Computed values

Formula; Space group; Method; Superconducting gap parameter Δ [meV]; Relative spread of the superconducting gap [%]; London magnetic penetration depth [nm]; SC coherence length (ξ) [nm]; Electronic specific heat coefficient γ including electron-phonon enhancement [mJ/(K² mol of formula units)]; Spin-summed density of states at the Fermi energy [per eV per atom]
YHg3; P6_3/mmc; PBEsol + spin-orbit coupling; 0.19; 16; 52; 430; 7.7; 0.50
Nb4NiP; P4/mcc; r2SCAN; 0.30; 36; 82; 120; 16; 0.75